Simulation summary

DFT-PBE predicts that a Ni₃CoB₂(110) slab (space group Fmm2) (thickness t = 3.6 Å) has an avg. NN distance rNN of 1.944 angstrom, a slab thickness between the outermost nuclei of 2.604 angstrom and a shortest interatomic distance of 1.850 angstrom. r2SCAN+D3(BJ) predicts that a 2D form of BiSbSeTe₂ (space group P2/m) (2 layers thick) has an avg. NN distance rNN of 2.997 angstrom, a separation of the outermost nuclei along the surface normal of 17.41 angstrom and an average interlayer distance d of 10.24 angstrom.